DFT results

With rev-vdW-DF2, we obtain for an ordered monolayer of the phosphonic acid C12H27O3P (R-PO(OH)2 → RPO3H* + ½ H2, R = dodecyl) on pristine Cu(111) (4.55 × 10¹⁴ molecules/cm², 1 per cell) a no. of gauche bonds in tails of 0 per cell, a mean number of adsorbate–substrate bonds of 3 per molecule and a mean molecule–substrate oxygen–copper bond distance of 2.18 Å.
With rev-vdW-DF2, we obtain for an ordered monolayer of the phosphonic acid C8H19O3P (R-PO(OH)2 → RPO3H* + H*, R = octyl, H* on a surface anion) on bare α-Al2O3(0001) (3.41 molecules per nm², 2 per cell) (remark: protons moved, so the layer isn't quite the equation's product; includes a rearrangement of the surface) a no. of gauche bonds in tails of 0 per cell, a mean number of adsorbate–substrate bonds of 2 per molecule and a mean molecule–substrate oxygen–aluminum bond distance of 1.79 Å.
With rev-vdW-DF2, we obtain for an ordered monolayer of the thiol C8H18S (R-SH → RS* + ½ H2, R = octyl) on pristine Ru(0001) (3.97 × 10¹⁴ molecules/cm², 1 per cell) a no. of gauche bonds in tails of 0 per cell, a mean number of adsorbate–substrate bonds of 3 per molecule and a mean molecule–substrate sulfur–ruthenium bond distance of 2.35 Å.
Calculations on an ordered monolayer of the amine C4H11N (R-NH2 → RNH2*, R = butyl) on pristine Mo(110) (3.58 × 10¹⁴ molecules/cm², 1 per cell) with rev-vdW-DF2 yield a no. of gauche bonds in tails of 0 per cell, a mean number of adsorbate–substrate bonds of 1 per molecule and an adsorbate–substrate bond distance r(N–Mo) of 2.31 Å.
With rev-vdW-DF2, we obtain for an ordered monolayer of the alcohol C12H26O (R-OH → RO* + ½ H2, R = dodecyl) on pristine W(110) (4.04 × 10¹⁴ molecules/cm², 2 per cell) a no. of gauche bonds in tails of 0 per cell, a mean number of adsorbate–substrate bonds of 3 per molecule and a mean molecule–substrate oxygen–tungsten bond distance of 2.21 Å.